Computed values

- Be<sub>2</sub>F<sub>3</sub>I (Cm), +1.5% uniaxial strain along [010]: PBEsol+D3(BJ) elastic strain energy 1.127 meV per atom, uniaxial stress (tension positive) 1.545 GPa
- Ru5Mn3 (I4/mmm): MS-B86bl (remark: not the ground state) magnetic moment per atom 0.49 μ_B/atom
- CdZnMg<sub>2</sub>O<sub>4</sub> (C2/m): r2SCAN onset of the high-absorption region (α ≥ 10/μm) 3.832 eV, reflectivity R(λ = 589 nm) 11.29 %, index of refraction n for 589 nm light 2.012, extinction coefficient at 589 nm 0.000, index of refraction n for 193 nm light 2.067, extinction coefficient at 193 nm 0.601
- C<sub>10</sub>H<sub>10</sub>Br<sub>2</sub>N<sub>2</sub> (P-1), at 4 GPa: HSE06+D3(BJ) volume 9.6 A^3/atom
- anti-CdI2-type Ti<sub>2</sub>O (P-3m1), +1% uniaxial strain along [0001]: PBEsol electronic density of states near the Fermi level (within about 0.2 eV) 0.370 states/eV per atom, mean Fermi speed 3.711 10⁵ m/s, elastic strain energy 1.053 meV per atom, uniaxial stress (tension positive) 2.897 GPa
- I<sub>2</sub>Br (C2), +1% uniaxial strain along [100], other dimensions held: HSE06+D3 (remark: doubtful: it relaxed to a cell whose proportions differ from the given one's by over 8%) electron effective mass m* 0.97 m_e
- WMn<sub>3</sub>O<sub>6</sub> (R-3): LDA+U+SOC (remark: not the ground state) magnetic moment per atom 1.50 μ_B/atom
- FeTa<sub>6</sub>P<sub>2</sub> (P-62m): MACE-MPA-0 (machine-learned potential) polycrystalline shear modulus in the Voigt-Reuss-Hill approximation 76.14 GPa, Young's modulus (Voigt–Reuss–Hill average) 206.2 GPa, second-order elastic constant C<sub>11</sub> 339.3 GPa, second-order elastic constant C<sub>12</sub> 210.2 GPa, second-order elastic constant C<sub>13</sub> 180.0 GPa, second-order elastic constant C<sub>33</sub> 306.9 GPa
- Ca<sub>4</sub>P<sub>2</sub>ClI (R-3m): BLYP volume 29.2 A^3/atom
- CdCuO2 (I-42d): MACE-MPA-0 (machine-learned potential) lowest optical phonon frequency at Γ (imaginary shown as negative) 78.08 cm⁻¹
- C<sub>6</sub>H<sub>4</sub>BrNO<sub>3</sub> (P2<sub>1</sub>/c), at 2 GPa: r2SCAN+D3(BJ) theoretical band-gap energy 1.52 eV
- SrMoF6 (Fm-3m): LDA (remark: doubtful: it includes the strain energy of another functional's geometry) formation energy per atom -3.15 eV per atom
- SnPt<sub>3</sub>Sb<sub>2</sub> (Cmcm): HSE06 theoretical band-gap energy 0.00 eV
- PbSi<sub>6</sub>CGe<sub>6</sub> (Cm), -0.5% biaxial strain in the (001) plane: BEEF-vdW elastic strain energy 0.566 meV per atom, direction-averaged in-plane stress σ<sub>ip</sub> (positive for tension) -0.813 GPa
- Pb5SnS5Te (P3m1): r2SCAN+rVV10 formation energy per atom -0.57 eV per atom
- BiGaPt<sub>2</sub>Zr<sub>2</sub> (I-42d), +2% biaxial strain in the (110) plane: r2SCAN+D3(BJ)-ATM volume 21.6 A^3/atom
- Co<sub>6</sub>UGe<sub>6</sub> (P6/mmm), +1.6% uniaxial strain along [11-20]: PBEsol (remark: doubtful) magnetic moment per atom 0.18 μ_B/atom
- PtNi<sub>5</sub>Co<sub>4</sub> (Amm2): HSE06 (remark: doubtful: the cells may be in different spin or electronic states, so their differences needn't come from the stated change) magnetic moment per atom 1.23 μ_B/atom
- Ir<sub>4</sub>ScMg (F-43m), -1% uniaxial strain along [111]: OFR2 electronic density of states near the Fermi level (within about 0.2 eV) 0.869 states/eV per atom
- Sb<sub>2</sub>Te<sub>3</sub> (R-3c): r2SCAN formation energy per atom -0.02 eV per atom [lab value: Sb2Te3 (rhombohedral, R-3m): formation enthalpy -56.5 kJ/mol (298 K)]
- Ni<sub>7</sub>Pt<sub>2</sub>Pd<sub>2</sub> (C2/m): PBEsol formation energy per atom -0.02 eV per atom
- ZrMnY<sub>2</sub>S<sub>6</sub> (R3), +1.6% biaxial strain in the (10-10) plane: HSE06 volume 23.3 A^3/atom
- GaAl<sub>2</sub>P<sub>2</sub>As (I4mm): MACE-MPA-0 (machine-learned potential) polycrystalline shear modulus in the Voigt-Reuss-Hill approximation 45.92 GPa, Young's modulus (Voigt–Reuss–Hill average) 118.6 GPa, second-order elastic constant C<sub>11</sub> 158.4 GPa, second-order elastic constant C<sub>12</sub> 80.24 GPa, second-order elastic constant C<sub>13</sub> 53.10 GPa, second-order elastic constant C<sub>33</sub> 164.7 GPa
- ZrSiC<sub>2</sub> (Pmm2): MACE-MPA-0 (machine-learned potential) lowest optical phonon frequency at Γ (imaginary shown as negative) 103.0 cm⁻¹